Computed values

We ran vdW-DF-C09 on Ni5Pd3 (I4/mmm, no. 139) and found that its net spin moment is 0.57 μB per atom. When Y2HfTiO7 (Cm, no. 8) (at 2.5 GPa) is calculated with r2SCAN, the longest Y–neighbour distance in the first coordination sphere is 2.575 Å and the volumetric strain is -1.810 %. We ran r²SCAN+D3(BJ) on 3R-MoSSe (R3m) and found that its lowest optical-branch frequency at the BZ center (negative for an imaginary mode) is 209.9 cm-1. When Tl2Ga2Se3Te (P3m1, no. 156) is calculated with SevenNet-0+D3(BJ) (machine-learned potential), the formation energy per atom is -0.27 eV/atom. We ran PBEsol+D3(BJ) on GaAlN2 (P3m1, no. 156) (remark: doubtful: it includes the strain energy of another functional's geometry) and found that its energy per atom referenced to the Cm-ordered phase with 50% unlike pairs is 4.116 meV per atom. When CdHgZnTe3 (P3m1, no. 156) is calculated with PET-OMAD-S (machine-learned potential), the cell volume per atom is 32.2 Å^3/atom. When GaAl3AsSb3 (R3m, no. 160) is calculated with SevenNet-l3i5 (machine-learned potential), the formation energy per atom is -0.22 eV/atom. When wurtzite InP ((11-20) plane strained biaxially by -2%) is calculated with GFN1-xTB (tight binding), the elastic strain energy is 7.646 meV per atom and the mean in-plane stress σ∥ (positive = tensile) is -2.293 GPa. When Pt2IrNiSi4 (Pm, no. 6) is calculated with LDA, the D(E) averaged from about 0.2 eV below to about 0.2 eV above EF is 0.256 states/eV per atom. When NiPd (P-3m1, no. 164) is calculated with PBEsol, the polycrystalline longitudinal sound velocity is 5.146 km s⁻¹, the transverse acoustic velocity vT in polycrystalline form is 2.347 km s⁻¹ and the ΘD (elastic) is 337.2 K. We ran LAK on SiGe5N8 (Pm, no. 6) ((001) plane strained biaxially by -1.5%) and found that its electron band mass is 0.31 mₑ. We ran WC+SOC on an isolated sheet of TaS2 (strained +2.4% along both in-plane axes) and found that its D(E) averaged from about 0.2 eV below to about 0.2 eV above EF is 0.734 states/eV per atom. When Ag2CuSn (P21/m, no. 11) ((001) plane strained biaxially by +2%) is calculated with PBE, the D(E) averaged from about 0.2 eV below to about 0.2 eV above EF is 0.253 states/eV per atom. When KCaI3 (P4/mbm, no. 127) is calculated with PET-OMat-S (machine-learned potential), the cell volume per atom is 44.8 Å^3/atom. When CrMoN2 (P3m1, no. 156) is calculated with PET-OMat-S (machine-learned potential), the formation energy per atom is -0.51 eV/atom. When IrNi3Si4 (Pm, no. 6) is calculated with PBE, the D(E) averaged from about 0.2 eV below to about 0.2 eV above EF is 0.277 states/eV per atom. When an isolated sheet of VS2 (strained +3% along both in-plane axes) is calculated with r2SCAN, the VBM depth below vacuum is 6.30 eV. When SbAsTa2O8 (P1, no. 1) is calculated with GW (G₀W₀@PBE), the computed E_gap is 3.78 eV. We ran PBEsol on La2FeAlO6 (R-3, no. 148) (remark: doubtful: the run may have ended in a false, metastable or unconverged electronic or spin state) and found that its cell volume per atom is 10.8 Å^3/atom. When Pt2Si (P63/mmc) (at 3 GPa) is calculated with LDA, the D(E) averaged from about 0.2 eV below to about 0.2 eV above EF is 0.430 states/eV per atom. We ran PBE on Cd3Sn5Se8 (Fmm2, no. 42) (remark: doubtful: it includes the strain energy of another functional's geometry) and found that its formation energy per atom is -0.25 eV/atom. When HfZrO4 (R-3m) is calculated with PBEsol, the electron band mass is 0.83 mₑ. When CdNiO2 (R-3m) (+1.2% biaxial strain in the (0001) plane) is calculated with PBE, the cell volume per atom is 11.5 Å^3/atom. When ScTaIn2As2 (F222, no. 22) is calculated with PET-OMAD-S (machine-learned potential), the cell volume per atom is 18.9 Å^3/atom.